Computed values

Calculations on monoclinic N3H [#9] with r²SCAN+rVV10 yield an electrons per atom (filled shells, N 2p) of 3.2, a band centre from the valence band top (filled shells, N 2p) of -4.50 eV, an electrons per atom (filled shells, H 1s) of 0.6 and a band centre from the valence band top (filled shells, H 1s) of -8.96 eV. With r2SCAN meta-GGA, we obtain for Sc3Zr3MnTe2 [P-62m] a mean Bader basin volume (Sc) of 13.6 Å³, a mean Bader basin volume (Zr) of 21.0 Å³, a mean Bader basin volume (Mn) of 26.5 Å³ and a mean Bader basin volume (Te) of 35.2 Å³. With r2SCAN meta-GGA, we obtain for orthorhombic BaSrSn [#62] a shear modulus of 16.0 GPa, a Young's modulus of 39.9 GPa, a Poisson ratio of 0.24, a density of 4.58 g/cm³, a hydrostatic bulk modulus of 25.8 GPa and a universal anisotropy index of 0.19. With r2SCAN meta-GGA, we obtain for orthorhombic ErNiGe3 [#65] an elastic constant (C55) of 58.9 GPa and an elastic constant (C66) of 74.3 GPa.